Simulation summary

Sc5FeS6 [P-31m]
functional: r2SCAN
remark: not the ground state
lowest optical phonon at the zone centre (negative if imaginary): -49.62 cm⁻¹

Lu3AsS2 [P-3m1]
functional: PBEsol
formation energy: -1.8 eV per atom

Cu3SbS4 [P-43m], +2.4% uniaxial strain along [111]
functional: r2SCAN
lowest optical phonon at the zone centre (negative if imaginary): 75.39 cm⁻¹

HfZrSe3Te [P3m1]
functional: rVV10
remark: without LO-TO splitting
highest zone-center phonon: 238 cm⁻¹

Rb4Au4Se3S [Imm2]
functional: PBEsol
hole mass (harmonic mean over directions): 0.767 m_e
highest zone-centre vibration of the computed cell: 328.7 cm⁻¹
energy of mixing from RbAuS and RbAuSe in the Cmcm structure: 1.050 meV/atom

HfRuCoGa [F-43m]
functional: PET-OMat-S (machine-learned potential)
volume: 15 Å³ per atom

NbVN [P4/nmm]
functional: r2SCAN
resistivity times mean free path, ρλ (along c): 23.63 10⁻¹⁶ Ω m²

HgCd3S2Se2 [R3m]
functional: vdW-DF3-opt1
formation energy: -0.4 eV per atom